Simulation summary

Within r2SCAN meta-GGA, Cu with Sb in solid solution (900 K) is found to have a free energy of solute segregation to grain boundaries of -0.678 eV, a minimum segregation energy of -1.09 eV and a ΔV per solute atom of 11.6 Å^3.
Within r2SCAN+rVV10, orthorhombic BaTiO3(100) deposited on monoclinic Ba2TiO4(001) is found to have a work of separation of 1.24 J m⁻², a shortest distance across the interface of 1.88 Å and an interface dipole barrier of 2.09 eV.
hexagonal Hf(0001) deposited on rhombohedral Al2O3(0001) was studied in r2SCAN+rVV10 (remark: this method failed a lab check: work of separation), where its work of separation equals 1.73 J m⁻².
hexagonal TaB2(0001) deposited on cubic SrO(100) was studied in r2SCAN+rVV10 (remark: this method failed a lab check: work of separation), where its work of separation equals 1.24 J m⁻².